| formula | space group | case | functional | remark | result | experiment |
|---|---|---|---|---|---|---|
| rock-salt NaF | Fm-3m | -0.8% biaxial strain in the (001) plane | PBEsol | - | mass per unit volume 2.849 g/cm^3; mean nearest-neighbour distance 2.296 angstrom; shortest bond length from F to its first coordination sphere 2.296 angstrom; distance from fluorine to the furthest atom in its first coordination sphere 2.322 angstrom; ε_zz (z normal to the (001) plane) 0.343 % | unstrained NaF (Fm-3m): density = 2.828 g/cm³ |
| Ta5C3P2 | R-3m | -3% uniaxial strain along [0001] | r2SCAN | - | strain averaged over the two transverse directions 1.081 % | - |
| CrNiSn | F-43m | - | PBEsol | not the ground state | C12 86.01 GPa; C44 45.20 GPa; largest atomic spin magnetic moment 2.264 μ_B; Hill-averaged Poisson ratio 0.327; longitudinal acoustic velocity (polycrystalline average) 4.750 km/s; isotropic aggregate V_S 2.410 km/s | - |
| orthorhombic Nd2Co2Al | Immm | at p = 10 GPa | PBEsol+DMFT | - | largest long-lived d-shell local moment in the paramagnetic state 0.126 μ_B; instantaneous d-shell moment (maximum over sites) 1.401 μ_B; mass enhancement factor 1.234 | - |
| monoclinic Sn3Se4 | P21/c | - | LDA | - | density of electronic states g(E) within roughly 0.4 eV on either side of the Fermi level 0.368 states/eV per atom | - |
| tetragonal Ba2Cu2BiSb | P-4m2 | - | HISS+SOC | - | calculated band gap 0.00 eV | - |
| trigonal KHgTlCl6 | P312 | - | PBEsol | - | mean atomic volume 30.3 Å^3/atom | - |
| InAl4AsSb4 | I-4 | at 1 GPa | r2SCAN+rVV10 | - | electron effective mass m* 0.30 m₀ | - |
| tetragonal MgSnO3 | P4mm | cell parameters taken from MgTiO3 | r2SCAN+rVV10 | - | calculated lowest direct band-gap energy E_dir 2.462 eV | - |
| orthorhombic Cs2Ag2ZrSe4 | C222 | C222-type order, 50% pairs of dissimilar atoms | HSE06 | - | calculated band gap 2.35 eV | - |
| rhombohedral PtCo2Ni2Si10 | R3m | - | MACE-MPA-0 (machine-learned potential) | - | mean atomic volume 13.8 Å^3/atom | - |
| monoclinic ZrTaSnSe6 | Cm | - | HSE06 | - | density of electronic states g(E) within roughly 0.2 eV on either side of the Fermi level 0.197 states/eV per atom | - |